Task: estimate the r2SCAN meta-GGA result for Bi1 In2 Ni4 Sb1 Ti4 (I-4) (biaxially strained by -1.5% in the (001) plane).
Answer: softest optical mode frequency at q = 0 (negative if unstable) 92.59 cm^-1

Task: estimate the v2-sregTM result for O8 Pb1 Si2 Sn1 (C2/m).
Answer: electron band mass 0.25 m_e

Task: estimate the HSE06 hybrid DFT result for In3AlAs3Sb (Pmm2).
Answer: softest optical mode frequency at q = 0 (negative if unstable) 44.59 cm^-1

Task: estimate the CHGNet 0.3.0 (machine-learned potential) result for platinum(II) sulfide (P42/mmc) (uniaxial [100] strain of -1.5%, laterally clamped).
Answer: energy difference ΔE with respect to the unstrained lattice 1.070 meV atom⁻¹ and longitudinal stress in uniaxial tension (+) or compression (−) -1.150 GPa

Q: What does r2SCAN meta-GGA give for ScCoIr2B2 (Cccm) (+2% biaxial strain in the (010) plane, other dimensions held) (remark: without LO-TO splitting)?
A: The highest optical phonon frequency at Γ is 771 cm^-1.

Q: What does r2SCAN meta-GGA give for H4 Na4 S3 Te1 (P1) (remark: without LO-TO splitting)?
A: The highest optical phonon frequency at Γ is 4194 cm^-1.

Task: estimate the r2SCAN meta-GGA result for L10 MnPd (uniaxial [001] strain of +3%, laterally clamped).
Answer: electronic DOS in a window of about ±0.4 eV centered on the Fermi energy 0.334 states/eV per atom, highest Gamma-point phonon wavenumber of the calculated cell 198.3 cm^-1, maximum site-projected spin moment 4.290 μB, energy difference ΔE with respect to the unstrained lattice 7.418 meV atom⁻¹ and longitudinal stress in uniaxial tension (+) or compression (−) 5.103 GPa
Measurements on unstrained MnPd (CuAuI type, P4/mmm) find an ordered moment of 4.4 μB (for Mn, 298 K, neutron diffraction).

Q: What does GW (G0W0 from HSE06) give for Br2 H1 La1 (P63/mmc)?
A: The calculated VBM–CBM gap is 6.00 eV.

Task: estimate the DFT (PBEsol) result for Ga1 Mg4 Zn3 (P4/mmm).
Answer: electronic DOS in a window of about ±0.2 eV centered on the Fermi energy 0.329 states/eV per atom, elastic stiffness constant C11 53.35 GPa, elastic stiffness constant C12 44.31 GPa, elastic stiffness constant C13 61.96 GPa, elastic stiffness constant C33 39.54 GPa and elastic stiffness constant C44 34.46 GPa

Q: What does r2SCAN meta-GGA give for SiGe3 (R3m)?
A: The softest optical mode frequency at q = 0 (negative if unstable) is 59.14 cm^-1.

Task: estimate the r2SCAN meta-GGA result for Al5PSb4 (I-4).
Answer: atomic volume 27.4 Å³ per atom

Q: What does HSE06 hybrid DFT give for RbNaZn2As2 (P-3m1)?
A: The ΔH_f is -0.52 eV per atom.

Q: What does r2SCAN meta-GGA give for Cu4 Hf1 Pd1 (F-43m)?
A: The electron-phonon interaction constant lambda is 0.153 and the 300 K electron mean free path is 13.69 nm.

Q: What does DFT (PBEsol) give for Ni3 O8 (R-3) (remark: not the ground state)?
A: The atomic volume is 8.9 Å³ per atom.

Task: estimate the r2SCAN meta-GGA result for Hf1 N2 Zn1 (I-42d) ((001) plane strained biaxially by +2.4%, remaining dimensions unchanged).
Answer: energy difference ΔE with respect to the unstrained lattice 14.51 meV atom⁻¹ and ⟨σ_∥⟩ (tension positive) 6.849 GPa

Q: What does DFT (PBEsol) give for Ca1 O8 Zn7 (P3m1) (biaxially strained by +0.75% in the (10-10) plane)?
A: The atomic volume is 12.4 Å³ per atom.